At the optB88-vdW//rev-vdW-DF2 level, atomic Si adsorbed on Si-terminated Mo3Si(110) precovered with 8.9 C per nm² (slab area 1.35 × 10⁻¹⁴ cm² per cell) (remark: the same calculation in rev-vdW-DF2 missed its lab check on clean surfaces; the surface itself rearranges; the layer rearranges into a higher form than its reference, and a lower one may exist; an adsorbed atom has sunk below the surface; an adsorbed state may be short-lived; may include a further rebuilding of the surface) shows a formation energy (against SiH4(g) and H2(g)) of 0.48 eV and a change in adsorption energy from the clean surface (positive if weaker) of 0.87 eV. At the optB88-vdW//rev-vdW-DF2 level, Al(CH3)Cp adsorbed on Al/Cu-terminated η2-CuAl(001) (axes b < c < a) (remark: the same calculation in rev-vdW-DF2 missed its lab check) shows a formation energy (against Al(s), CH4(g) and H2(g)) of 5.12 eV. At the HSE06 (relaxed in HSE06) level, one H atom captured in an O vacancy in a-AlSnZnO_x (Al:Sn:Zn = 1:2:4) (site mean, E_F set to the CBM, μ values = ½E(O2) and ½E(H2)) (remark: a learned potential made the glass; not checked against measurements; some of its traps are shallow in r2SCAN, and may ionise in a larger cell; at some sites another trap is over 1 eV lower) shows a formation energy (charge -1) of 3.74 eV. At the HSE06 level, near-interfacial C_i defect in an a-HfO2/a-In3GaZn2O8 stack (0.9 Å into the amorphous In3GaZn2O8 from interface 2, bonded to 3 O at charge +4, bonded to 1 In + 2 O at charge +2, Fermi level at the VBM of amorphous In3GaZn2O8, against graphite) (remark: one site in one model; includes a wider rearrangement of the stack; not converged with the cell's size; not checked against measurements) shows a formation energy (charge +3) of -4.09 eV. At the r2SCAN+rVV10//rev-vdW-DF2 level, O atom on Ru(0001) precovered with 3.1 N,N′-dimethylacetamidinate (Me-amd) groups per nm² (1.59 nm² cell, Me-amd: N,N'-dimethylacetamidinate) (remark: the same calculation in rev-vdW-DF2 missed its lab check on clean surfaces) shows a formation energy (against H2O(g) and H2(g)) of -0.65 eV. According to r2SCAN+rVV10//rev-vdW-DF2, CH2CH2I adsorbed on Ir(111) already carrying 2.9 CH2CHCH2 adsorbates per square nanometre (slab area 1.03 × 10⁻¹⁴ cm² per cell) (remark: the same calculation in rev-vdW-DF2 missed its lab check on clean surfaces; the layer rearranges into a higher form than its reference, and a lower one may exist) has a formation energy (against CH4(g), HI(g) and H2(g)) of 0.95 eV and a change in adsorption energy from the clean surface (positive if weaker) of 0.62 eV. At the HISS level, H_i near the interface of Al0.5Ga0.5N grown pseudomorphically on GaN(0001) (6.3 Å into the Al0.5Ga0.5N from interface 1, the Ga face, (0001), of GaN against Al0.5Ga0.5N, bonded to 1 Ga + 1 N at charge +1, bonded to 2 Al + 1 Ga at charge -1, Fermi level at the VBM of GaN, against H2 molecules) (remark: one site in one model; not checked against measurements) shows a formation energy (charge +1) of -1.18 eV. According to r2SCAN+rVV10//rev-vdW-DF2, Al(CH3)2 adsorbed on Al/Sc-terminated Al3Sc(111) precovered with 8.6 Cl per nm² (1.16 nm² cell) (remark: the same calculation in rev-vdW-DF2 missed its lab check on clean surfaces; the layer rearranges into a higher form than its reference, and a lower one may exist) has a formation energy (against Al(s), CH4(g) and H2(g)) of 0.60 eV. At the HSE06 level, F_i in amorphous InGaZnO4 generated with a cooling rate of 3 K/ps (site where the defect resides as a fluoride anion in charge state -1, F coordinated by Ga (2.00 Å), Zn (2.13 Å) and In (2.30 Å), Fermi level at the conduction band minimum, relative to ½F2) (remark: a learned potential made the glass; not checked against measurements; one site in one model; includes a lasting rearrangement of the glass) shows a formation energy (charge -1) of -3.36 eV. At the HSE06 level, O-site N in amorphous Ga-Zn mixed oxide ([Ga]:[Zn] = 1:2) (O site with Ga–O = 1.85 Å and Zn–O = 2.01, 2.01, 2.10 Å before defect formation, E_F = E_CBM, chemical potentials from ½N2 and ½O2) (remark: a learned potential made the glass; not checked against measurements, and a related check on crystals missed; one site in one model; may include the glass's own relaxation) shows a formation energy (charge +1) of 6.34 eV and a formation energy (charge -1) of 3.14 eV. According to r²SCAN, interstitial H near the interface of amorphous Al2O3 on ZnO(11-20) (1.8 Å into the amorphous Al2O3 from interface 1, bonded to 1 O at charge +1, bonded to 1 Al at charge -1, Fermi level at the VBM of ZnO, against H2 molecules) (remark: one site in one model; not checked against measurements) has a formation energy (charge 0) of 2.27 eV and a formation energy (charge -1) of 3.10 eV. At the rev-vdW-DF2 level, SiHCl2 adsorbed on Si-terminated CoSi2(111) precovered with 5.4 Co per nm² (1.12 nm² cell) (remark: this method missed its lab check on clean surfaces) shows a formation energy (against HCl(g), SiH4(g) and H2(g)) of -3.86 eV and a change in adsorption energy from the clean surface (positive if weaker) of -1.23 eV. At the rev-vdW-DF2 level, Al(CH3) adsorbed on Al/Rh-terminated RhAl(110) precovered with 9.9 Al per nm² (1.01 nm² cell) (remark: this method missed its lab check on clean surfaces) shows a formation energy (against Al(s), CH4(g) and H2(g)) of -0.39 eV and a change in adsorption energy from the clean surface (positive if weaker) of 0.56 eV. According to RPBE//rev-vdW-DF2, Al(C2H5)3I adsorbed on Al/Cu-terminated θ-CuAl2(101) (remark: the same calculation in rev-vdW-DF2 missed its lab check) has a formation energy (against Al(s), CH4(g), HI(g) and H2(g)) of 3.87 eV. At the HSE06 level, substitutional C on the Si site near the SiO2/4H-SiC(1-100) interface (0.3 Å into the amorphous SiO2 from interface 1, at a site bonded to 1 C + 3 O, Fermi level at the VBM of 4H-SiC, against graphite and Si) (remark: one site in one model; not checked against measurements) shows a formation energy (charge +2) of 6.05 eV, a formation energy (charge +1) of 5.62 eV and a formation energy (charge 0) of 5.06 eV. At the r²SCAN level, near-interfacial O_i defect in an a-HfO2/a-SiO2 stack (within amorphous HfO2, 6.0 Å off interface 1, attached to 2 O in charge state q = +2, to 3 Hf in charge state q = -2, electron chemical potential at the VBM of a-HfO2, O2 molecules as reference) (remark: one site in one model; includes a wider rearrangement of the stack; the defect moves or rebonds away from this site; not converged with the cell's size; its depth differs with its charge; not checked against measurements) shows a formation energy (charge -1) of 1.52 eV and a formation energy (charge -2) of 2.03 eV.